{"formula": "gas-phase dissociation AlH2(hmds) → AlH(hmds) + H", "case": "hmds: bis(trimethylsilyl)amido", "xc": "r2SCAN-D4//ωB97X-D3(BJ)", "remark": "not checked against measurements", "BDE at 0 K [eV]": 3.41}
{"formula": "CuAu-I ordered In0.5Ga0.5As", "case": "interstitial Ge (Ge_i), chemically ordered alloy, most stable configuration on the diffusion path", "xc": "r2SCAN", "remark": "a rival form or path lies close; not checked against measurements", "minimum principal component of the elastic dipole tensor, charge state +2, Fermi level at the valence band maximum (positive for expansion) [eV]": 9.1, "intermediate principal value of the elastic dipole tensor (positive = expansive) for charge state +2, Fermi level at the VBM [eV]": 13.6, "largest principal value of the elastic dipole tensor in charge state +2 with the Fermi level at the VBM (positive for lattice expansion) [eV]": 13.6}
{"formula": "ZnInGaO4", "sg": "R3m", "case": "Cr-for-In substitution (CrIn), chemically ordered model, uncharged defect, 3 unpaired e⁻", "xc": "HSE06", "radial distance R of the 3 nearest O atoms from Cr [Å]": 2.05, "Cr–O stretching force constant for the 3 nearest O neighbors [eV/Å²]": 2.7, "distance from Cr to each of its 4th through 6th closest O neighbors [Å]": 2.05, "Cr–O stretching force constant for the 4th to 6th nearest O atoms [eV/Å²]": 2.4}
{"formula": "bare, unpassivated (110) RuAl", "case": "Al atom (bonded to 3 N, and to 2 Ru and Al of the surface) of intact adsorbed Al(NMe2)3, surface concentration Γ = 1.00 nm⁻²", "xc": "r2SCAN ΔSCF on r2SCAN+rVV10 geometries", "remark": "its lab check passed, but had no case like this; its calibration, in a metal, may not carry over", "binding energy Eb of the aluminum 2p3/2 level with respect to the Fermi energy after calibration to one experimental line [eV]": 73.31}
{"formula": "Al2Ti", "sg": "Cmmm", "case": "Ti self-interstitial (Ti_i), cell chosen so that a < b", "xc": "r2SCAN + defect scattering theory", "remark": "not checked against measurements", "orientationally averaged specific residual resistivity (dilute limit) [μΩ cm per at.%]": 47.1, "specific residual resistivity along the a axis (dilute limit) [μΩ cm per at.%]": 30.6, "specific residual resistivity along the b axis (dilute limit) [μΩ cm per at.%]": 38.9, "residual resistivity increase per at.% of defects along [001], dilute limit [μΩ cm per at.%]": 71.8}
{"formula": "free-standing α-Ga2O3(11-20) thin film (corundum, R-3c, 2 cation layers)", "case": "clean slab, indexed to a 5.0 × 5.0 × 13.4 Å bulk cell", "xc": "HSE06 on r2SCAN+rVV10 geometries", "remark": "not checked against measurements", "energy of the crystal that it was cut from relative to the bulk β (C2/m) phase [meV per cation]": 73.3}
{"formula": "Ru in place of one Rh atom 3.3 Å below the Si-terminated MnP-type RhSi(011) surface", "case": "axes b < a < c", "xc": "RPBE on rescaled rev-vdW-DF2 geometries", "remark": "the same calculation in rev-vdW-DF2 missed its lab check on pure metals", "substitution energy E_sub (Ru on the Rh site, elemental solid reference states) [eV]": 0.58}
{"formula": "tetragonal (P42/nmc) HfO2 with Zr on 25% of the cation sites, with the dopants filling adjacent cation planes in turn, normal to the polar phase's c axis", "case": "stress-free, Hf24Zr8O64 cell", "xc": "r2SCAN+rVV10", "remark": "not checked against measurements", "Hill bulk modulus, BH [GPa]": 206, "shear modulus G (VRH) [GPa]": 75}
{"formula": "Ti-doped t-ZrO2 (P42/nmc, 37.5% Ti on cation sites)", "case": "relaxed lattice parameters and positions (zero stress), one Zr20Ti12O64 SQS, no configurational averaging", "xc": "r2SCAN+rVV10", "remark": "not checked against measurements; the tetragonal cell is distorted, and is tetragonal only on average", "smallest of the three pseudocubic lattice parameters [Å]": 4.962, "pseudocubic lattice parameter bpc, with apc ≤ bpc ≤ cpc [Å]": 5.002, "longest cell edge in the pseudocubic setting [Å]": 5.260}
{"formula": "bare TiN(100)", "case": "C atom (in C9H17HfN2; bonded to H, 2 C and Hf; one of 5 alike) of the adsorbed product of the step HfCp(NMe2)3 → Hf(C5H5)(NMe2)2* + NMe2*, coverage 0.86 per nm²", "xc": "r2SCAN ΔSCF on r2SCAN+rVV10 geometries", "remark": "its lab check passed, but had no case like this; the program warned about the relaxation's electronic state; the product may have lower forms", "binding energy Eb of the carbon 1s level with respect to the Fermi energy after calibration to one experimental line [eV]": 285.39}
{"formula": "dissociative electron ionization of gaseous (CF3)2CHOH to OH, rearranged CF3CHCF3⁺ and 2e⁻", "case": "parent molecule: hexafluoroisopropanol", "xc": "ωB97M-V//ωB97X-D3(BJ)", "0 K thermochemical threshold energy [eV]": 13.33}
{"formula": "the gas-phase dissociation Si(NMe2)2(OMe) → Si(NMe2)(OMe) + NMe2", "xc": "ωB97M-V//ωB97X-D3(BJ)", "remark": "not checked against measurements", "BDE at 0 K [eV]": 1.73}
{"formula": "displacement of 2 H2O from [Ba(H2O)9]²⁺ by Cl⁻ to yield [BaCl(H2O)7]⁺ in water", "xc": "LC-ωPBE-D3(BJ)/SMD//B3LYP-D4 with no outer waters", "remark": "the same calculation in ωB97M-V/SMD missed its lab check; the method's mean absolute error on like measurements is 8.8 log units", "log10 of the complex formation constant at 25 °C": 5.0}
{"formula": "polar orthorhombic (Pca21) Hf0.5Zr0.5O2 with N on 1.56% of the anion sites and F on 1.56% of the anion sites", "case": "stress-free, one quasi-random Hf16Zr16O62NF cell, single domain, axis 1 the long one and 3 along the polarization as counted from fluorite", "xc": "LDA", "remark": "not checked against measurements", "elastic modulus C44 [GPa]": 90, "elastic modulus C55 [GPa]": 96, "elastic modulus C66 [GPa]": 135}
{"formula": "α-cristobalite SiO2(101) surface with 4.9 single silanol groups per nm²", "case": "band of the symmetric Si-O stretch of O bonded to two Si (mixed with the motion of the slab's own bonds; skeletal bend at Si bonded to C and three O; one mode per cell) at the reacting site after the step O-H* + SiPh(OMe)3 → O-SiPh(OMe)2* + MeOH, simulation cell of 1.6 nm²", "xc": "r2SCAN+rVV10", "remark": "such values missed their lab check in r2SCAN+rVV10; the product may have lower forms; less sure, as it couples to atoms that were held", "harmonic frequency [1/cm]": 752, "harmonic frequency of the deuterated isotopologue (D replacing H) [1/cm]": 725}
{"formula": "indium zinc oxide (amorphous, 1 In per 3 Zn)", "case": "O atom (bonded to 3 In and 1 Zn; 3.90 Å from the defect) at interstitial H (charge +1; as a hydroxyl; nearest metals Zn at 2.5 Å, In at 2.6 Å, Zn at 2.6 Å, Zn at 2.6 Å and Zn at 2.6 Å)", "xc": "r2SCAN", "remark": "not checked against measurements; a learned potential made the glass; without the cell's charged background, about 0.2 eV higher per unit of positive charge; with the core hole its sign may differ", "initial-state contribution to the O 1s binding energy shift from the average over O atoms in the defect-free film [eV]": -0.29, "defect-induced initial-state shift in the O 1s binding energy of the same atom [eV]": 0.07}